Simulation summary

amorphous Si₄₄O₆₆ (SiOₓ, x = 1.5), one HF molecule, at one cell's bottleneck, in a ring of 14 Si and 12 O atoms, centred 3.04 Å from the nearest atom of the undisturbed glass, closest contact H to O 2.68 Å by transition-state theory on r²SCAN+rVV10 (remark: not checked against measurements; the glass is a bond-switching model; a lower path may be missing; uncertain by an order of magnitude or more; a real film may be far more permeable) -> log10 of that cell's dilute-gas permeability in mol/(m s Pa) at 200 °C -10.3, log10 of that cell's dilute-gas permeability in mol/(m s Pa) at 400 °C -11.0, log10 of that cell's dilute-gas permeability in mol/(m s Pa) at 900 °C -11.6
a-GeS₂, one CH4 molecule by transition-state theory on PBE0-D3(BJ) on r²SCAN+rVV10 geometries (remark: not checked against measurements; a learned potential made the glass; uncertain by an order of magnitude or more; a real film may be far more permeable; in some cells the top is approximate, as no saddle converged, or what the saddle joins is unconfirmed, or the barrier is only a lower bound for its path, or one of the path's saddles is unconfirmed, so the barrier may be too low) -> common logarithm of the infinite-dilution permeability in mol m⁻¹ s⁻¹ Pa⁻¹ at T = 25 °C (median of 5 supercells) -22.0, common logarithm of the infinite-dilution permeability in mol m⁻¹ s⁻¹ Pa⁻¹ at T = 200 °C (median of 5 supercells) -19.3, common logarithm of the infinite-dilution permeability in mol m⁻¹ s⁻¹ Pa⁻¹ at T = 400 °C (median of 5 supercells) -17.9